Compound	Symmetry	System	Functional	Remark	Result
4H-SiC	P6₃mc, no. 186	Ga–Sc complex (Ga_Si–Sc_Si), 4H polytype, charge -1, spin 1/2, on the hexagonal site of Si and the quasi-cubic site of Si, about Cs symmetry, nucleus: C with 3 Si at 1.84 to 1.85 Å and 1 Ga at 1.98 Å, 3.11 Å from the atom with the most spin, mean of 2 alike	HSE06	-	isotropic ¹³C hyperfine coupling constant 4.61 MHz; b(¹³C) (where A∥ = a + 2b) 3.30 MHz; atomic spin population (Voronoi partitioning) 0.029 electrons; local s-channel spin population (PAW-sphere projection) 0.001 electrons; p-orbital spin population in the atom's PAW sphere 0.017 electrons
C	Fd-3m	As on C's site next to interstitial C, charge 0, spin 1/2, about Cs symmetry, nucleus: C with 3 C at 1.33 to 1.40 Å, part of the defect and with the most spin	PBEsol on HSE06 geometries	its atoms moved far from the named sites	isotropic ¹³C hyperfine coupling constant 48.6 MHz; b(¹³C) (where A∥ = a + 2b) 72.6 MHz; atomic spin population (Voronoi partitioning) 0.604 electrons